Calculations on an O atom (bonded to 3 Ga; to 1 In and 2 Ga without the defect; 3.42 Å from the defect) at interstitial H (charge +1; as a hydroxyl; nearest metals Ga at 2.4 Å, In at 2.6 Å, Ga at 2.8 Å, Ga at 2.9 Å and In at 3.0 Å) in non-crystalline In-Ga oxide of metal composition In:Ga = 2:1 with LAK on r2SCAN geometries (remark: such values missed their lab check; a learned potential made the glass) yield a ¹⁷O quadrupole coupling constant (C_Q) of 4.05 MHz.

Calculations on an ordered monolayer of the amine C12H27N (R-NH2 → RNH2*, R = dodecyl) on bare monoclinic ZrO2(001) (2.48 molecules per nm², 2 per cell) with rev-vdW-DF2 (remark: this kind of calculation missed its lab check; such tilts were far too large; includes a rearrangement of the surface) yield an average tail tilt angle from the surface normal of 63.5 °.

Calculations on C on the N site in wurtzite aluminum nitride (charge state +5, C relaxed off-center, resembling an interstitial–vacancy pair) with GGA-PBEsol yield a C–Al distance (3rd to 4th nearest Al among the neighbors of C and of its initial site) of 3.03 Å, a radial force constant for the 3rd to 4th shortest C–Al contacts (counting Al atoms neighbouring C or its unrelaxed site) of -0.4 eV/Å², an interatomic distance between C and the 5th nearest of the aluminum atoms neighboring it or its starting position of 4.26 Å and a k_stretch(C–Al) for the 5th closest Al to C among those adjacent to it or to its initial site of 0.2 eV/Å².

Calculations on reacted SiH3(NiPr2) (split into C6H14NSi (on Pd) and 3 × H (on Pd)) on bare Pd(111) (coverage 0.95 per nm²) with r2SCAN on r2SCAN+rVV10 geometries (remark: other products may be lower) yield a surface work function in the presence of the adsorbate of 4.14 eV.

Calculations on a Ga atom (bonded to 5 O; to 4 O without the defect; 3.65 Å from the defect) at an O vacancy with one H 3.7 Å away (charge -1; as H on metal; the missing O was bonded to 1 In, 1 Ga and 2 Zn; the metals nearest to the vacant site are Ga at 1.2 Å, Ga at 1.7 Å, Ga at 2.8 Å, Zn at 3.0 Å and In at 3.3 Å) in amorphous InGaZnO4 (cooled at 3 K/ps) with r²SCAN (remark: not checked against measurements; a learned potential made the glass; it may ionize in a larger cell; metals trap two of the electrons, and in HSE06 such forms are almost never as stable as charge +1; without the cell's charged background, about 0.2 eV higher per unit of positive charge; with the core hole its sign may differ) yield an initial-state ΔBE(Ga 1s) vs. the Ga mean in the defect-free film of 0.12 eV and an initial-state chemical shift of the Ga 1s XPS binding energy from the same atom's defect-free value of 0.02 eV.

Calculations on the polar Pca2₁ phase of HfO2 with 6.25 cat.% Sn (on a (111) polar-phase template at +2% epitaxial strain, in its own energetically favored orientation, one Hf30Sn2O64 quasirandom configuration) with GGA-PBEsol (remark: not checked against measurements) yield a film energy relative to the polar orthorhombic phase (Pca2_1) film of 0.0 meV per formula unit.

Calculations on the solute Pd on the (111) surface of Cu (Fm-3m) (unreconstructed, with the B step (close-packed, with a triangular microfacet), on the vicinal (332) surface with terraces 11.7 Å wide, one Pd per 7.6 Å of step) with RPBE on rescaled PBEsol geometries (remark: the same calculation in r2SCAN+rVV10 missed its lab check; the binding is too near zero to tell its sign) yield a step binding energy (most stable step site vs. most stable terrace site, positive if the step is favored) of -0.02 eV, a change in step energy per unit length on moving Pd from the terrace to the step of 3 meV/Å, a base-10 logarithm of the occupation of the most favourable step site relative to the most favourable terrace site (dilute Boltzmann approximation, 25 °C) of -0.4, a base-10 logarithm of the occupation of the most favourable step site relative to the most favourable terrace site (dilute Boltzmann approximation, 200 °C) of -0.3 and a base-10 logarithm of the occupation of the most favourable step site relative to the most favourable terrace site (dilute Boltzmann approximation, 400 °C) of -0.2.

Calculations on the reaction La-O + NH3 → La-NH2 + H-O of one molecule with one La-O bond in amorphous phase of La2Si2O7 (one representative 2.64 Å bond, the attacked lanthanum having 8 O neighbours and the leaving O having 1 Si and 3 La neighbours at 94°, 98° and 113° from the bond, at the transition state) with r2SCAN+rVV10 (remark: a learned potential made the glass; other bonds change too; the attacked bond doesn't fully break; a higher saddle may lie on the way) yield an imaginary vibrational frequency with the remaining glass atoms frozen of 200 cm-1, a distance between the attacked La and the leaving O of 2.77 Å, a d(La–N) between the attacked atom and the N from the molecule of 2.50 Å, a N–H distance (N from the molecule, H the transferred atom) of 2.15 Å and a distance between the leaving O and the transferred H of 0.98 Å.

Calculations on the Si_Ru-C_i pair in hexagonal ruthenium (#194) (96-atom host supercell) with r²SCAN (remark: not checked against measurements; the interaction reaches far, so further shells and periodic images may matter; only an order of magnitude, with no vibrational entropy) yield a log₁₀ Keq for the pairing reaction X + Y ⇌ XY at 100 °C (dilute limit, concentrations normalized per host atom) of 2.8 and a log₁₀ Keq for the pairing reaction X + Y ⇌ XY at 400 °C (dilute limit, concentrations normalized per host atom) of 2.0.

With r2SCAN-D4/SMD//B3LYP-D4, we obtain for the aqueous cleavage of the Si-N bond of Si(NHSiH3)F2-NHSiH3 (a cluster model of silicon nitride) by F⁻ with NH4⁺ (3 further explicit waters, etchant at 1 mol/L, its parts already together, associative path) (remark: this method missed its lab check; the change with temperature is unreliable; a lower path may exist; ωB97M-V's Si-N barriers are far below those from measured etch rates) a log10 of the reaction rate per bond in 1/s from the Eyring equation at 80 °C with the preassociated etchant complex at 1 M of 4.8.

Calculations on a C atom (in C5H5; bonded to H and 2 C, and to Mo of the surface) of the adsorbed product of the step CoCp2 → Co(C5H5)* + C5H5* on adsorbate-free Mo (110) facet (at a coverage of 0.89/nm²) with r2SCAN ΔSCF on r2SCAN+rVV10 geometries (remark: not checked against measurements; the product may have lower forms) yield a C 1s BE shift from C with 4 bonded H neighbors in CH4 vapor (WF of the adsorbate-free surface added) of -2.14 eV, a carbon 1s chemical shift (initial-state part, relative to carbon bonded to 4 H in CH4 vapour, after adding the work function of the surface without adsorbates) of 2.17 eV and a final-state (FS) term of the C 1s CLS (ref. C bound to 4 H in CH4 gas, adsorbate-free surface WF added) of -4.31 eV.

With r2SCAN+rVV10, we obtain for ferroelectric orthorhombic (Pca2_1) Hf0.5Zr0.5O2(111) sandwiched between short-circuited Ir(111) electrodes (6 cation planes thick, ordered alloy, fcc Ir strained to fit the film, abrupt single-domain model, polarization counted from cubic fluorite, with 1 O removed for each outermost cation at its top interface, polarized away from the top interface) (remark: not checked against measurements) a Φn(top interface) − Φn(stoichiometric top interface) of -0.52 eV.